{"compound": "gas-phase reaction Ni(MeCp)2 + NH3 → Ni(MeCp)(NH2) + MeCpH", "method": "ωB97M-V//PBE0-D3(BJ)", "remark": "not checked against measurements; the barrier from the reactants' complex may be much higher", "enthalpy of activation at 298 K (one step, relative to separated reactants) [kJ/mol]": 131.2, "one-step Gibbs activation energy at 298 K and 1 bar with respect to the free reactants [kJ/mol]": 177, "one-step Gibbs activation energy at 500 K and 1 bar with respect to the free reactants [kJ/mol]": 208, "one-step Gibbs activation energy at 700 K and 1 bar with respect to the free reactants [kJ/mol]": 240}
{"compound": "α-cristobalite SiO2(101) with 2.4 OSiMe3 and 2.4 OH per nm²", "system": "surface C atom (bonded to 3 H, and to O of the adsorbate; 0.2 Å below the adsorbate-free surface's top heavy atom) beside reacted O3 (turned into CH3O3 (with CH3 from the slab, on Si)), coverage 0.61 per nm²", "method": "r2SCAN ΔSCF on r2SCAN+rVV10 geometries", "remark": "its lab check passed, but had no case like this; one of several forms of this termination; other products may be lower", "C 1s XPS peak position on a binding-energy scale zeroed at the adsorbate-free surface's vacuum level and calibrated with one measured line [eV]": 291.31}
{"compound": "Si3N4 on Si(001)", "system": "Si atom (bonded to 1 H at 1.50 Å and 4 N at 1.78 to 1.91 Å; bonded to the added H; 1.5 Å into the amorphous Si3N4 from the interface) at interstitial H (charge -1; 1.1 Å into the amorphous Si3N4 from the interface) in a stack", "method": "r2SCAN ΔSCF on HSE06 geometries", "remark": "atoms' shifts narrowly missed their lab check; one small model of the interface; the frozen core made Si's shifts 12% too large in test molecules; includes this model's interface dipole", "ΔE_B(Si 2p) referenced to the mean E_B inside the Si without the defect [eV]": 1.49}
{"compound": "gas-phase reaction Ru(CH2CHCHCH2)(CO)3 → Ru(CO)3 + CH2CHCHCH2", "method": "RPBE//PBE0-D3(BJ)", "remark": "not checked against measurements", "enthalpy of reaction at 298 K [kJ/mol]": 192.7}
{"compound": "the aqueous cleavage of the Si-O bond of Si(OH)3-OSiF3 (a cluster model of SiO2) by H3PO4", "system": "3 further explicit waters, etchant at 1 mol/L, an alternative to the lowest path found, associative path", "method": "PBE0-D3(BJ)/SMD//B3LYP-D4", "remark": "this method missed its lab check", "Gibbs free energy barrier at 25 °C (largest rise from the reactants or any preceding minimum) [kJ/mol]": 69.8}
{"compound": "Ti(cyclo[CCHCHCHCH]) adsorbed on Si-terminated TiSi(210) (axes b < c < a)", "method": "optB88-vdW//rev-vdW-DF2", "remark": "the same calculation in rev-vdW-DF2 missed its lab check", "ΔE_f (vs. Ti(s), CH4(g), H2(g)) [eV]": 4.71}
{"compound": "wurtzite AlN with Zn on 6.25% of the cation sites and Mo on 2.08% of the cation sites", "system": "stress-free, one quasi-random Al44Zn3MoN48 cell", "method": "r²SCAN", "remark": "the same calculation in r2SCAN+rVV10 missed its lab check", "high-frequency relative permittivity ε_∞ perpendicular to c": 4.50, "ε_∞,∥": 4.82}
{"compound": "β-Ga2O3 (C2/m) with Sb on 1.67% of the Ga sites (6.3×10²⁰ cm⁻³)", "system": "periodic array of neutral dopants, site beside 6 O, at the undoped r2SCAN lattice, site symmetry m, no spin-orbit coupling", "method": "r²SCAN", "remark": "not checked against measurements; another form is close in energy, and other methods may prefer it", "calculated average position of the impurity-derived gap band with respect to the valence band top [eV]": 2.23, "calculated lower edge of the impurity band (IB) in the bandgap relative to E_V [eV]": 2.10, "calculated high-energy edge of the impurity band in the forbidden gap, measured from the top of the valence band [eV]": 2.26, "electron occupancy of the impurity band in the bandgap [%]": 100, "weight of the in-gap impurity states on the Sb site [%]": 34, "contribution of the atoms neighboring Sb to the in-gap impurity band [%]": 51}
{"compound": "scission of chemisorbed SiBr into Br and Si adatoms on Si-terminated NbSi2(10-12)", "method": "optB88-vdW//rev-vdW-DF2", "remark": "not checked against measurements", "energy of reaction with all species adsorbed separately [eV]": -0.22}
{"compound": "gas-phase reaction BiH2(iPr) → BiH3 + propene", "method": "PBE0-D3(BJ)//ωB97M-V", "remark": "not checked against measurements", "ΔH‡_298K for a single step [kJ/mol]": 202.9}
{"compound": "gaseous WCp(CO)(NO)", "system": "name: carbonyl(cyclopentadienyl)(nitrosyl)tungsten", "method": "binary-encounter-Bethe (BEB) theory on Hartree-Fock orbitals with an ωB97M-V threshold", "remark": "not checked against measurements; its ionization threshold is unsure; Hartree-Fock's electronic state may differ from DFT's; a ground state's spin is unsure", "total cross section for ionization by electron impact at 50 eV [Å²]": 19.9, "total cross section for ionization by electron impact at 70 eV [Å²]": 21.2, "total cross section for ionization by electron impact at 100 eV [Å²]": 21.0, "total cross section for ionization by electron impact at 200 eV [Å²]": 17.0, "total cross section for ionization by electron impact at 500 eV [Å²]": 10.2, "total cross section for ionization by electron impact at 1000 eV [Å²]": 6.24}
{"compound": "pristine α-Al2O3(0001)", "system": "I atom (bonded to Hf) of intact adsorbed HfI4, adsorbate coverage of 0.73 per nm²", "method": "PBEsol ΔSCF on r2SCAN+rVV10 geometries", "remark": "not checked against measurements; at best metastable, as a reacted form is lower", "I 3d5/2 core-level shift (CLS) from the line of I bound to Hf in gas-phase HfI4 [eV]": -2.37}
{"compound": "pristine RuAl(110)", "system": "Co atom (bonded to 6 C, and to 2 Al and 2 Ru of the surface) of intact adsorbed CoCp2, adsorbate coverage of 1.00 per nm²", "method": "PBEsol ΔSCF on r2SCAN+rVV10 geometries", "remark": "not checked against measurements; partly dissociated, with a bond stretched by over 18%; at best metastable, as a reacted form is lower; less sure for a transition metal in a compound", "core-level Co 2p3/2 binding-energy shift (relative to Co bonded to 7 C in gaseous CoCp(CO)2, after adding the adsorbate-free surface's work function) [eV]": -2.99}
{"compound": "bixbyite indium(III) oxide", "space_group": "Ia-3", "system": "Co replacing In, charge +1, spin 1/2, on the In site with 6 O at a mean 2.18 Å, about S6 symmetry, nucleus: Co with 6 O at 1.94 Å, part of the defect and with the most spin", "method": "HSE", "remark": "transition-metal guests' couplings missed their lab check; the orbital term is left out, and may be large", "cobalt-59 hyperfine interaction tensor eigenvalue closest to zero [MHz]": 167, "principal component of A(⁵⁹Co) with intermediate magnitude [MHz]": -207, "principal value of A(⁵⁹Co) with the largest absolute value [MHz]": -207, "core contribution to the ⁵⁹Co Fermi-contact hyperfine constant [MHz]": -351}
{"compound": "Al3Ni", "space_group": "Pnma", "system": "off-center Cl on Ni's site", "method": "r²SCAN", "Ω_rel (supercell size: 192 sites) [Å^3]": 17.6, "shortest defect–Al distance [Å]": 2.24, "off-centre displacement of the Cl defect atom from its site [Å]": 0.99}
{"compound": "clean (100) surface of copper", "system": "Si atom (in SiH2; bonded to 2 H, and to 4 Cu of the surface) of reacted SiH4 (split into SiH2 (on Cu) and 2 × H (on Cu)), adsorbate coverage of 0.99 per nm²", "method": "RPBE ΔSCF on r2SCAN+rVV10 geometries", "remark": "not checked against measurements; other products may be lower", "XPS chemical shift of Si 2p3/2 vs. Si bonded to 4 H in SiH4(g) (adsorbate-free surface work function added) [eV]": -2.64}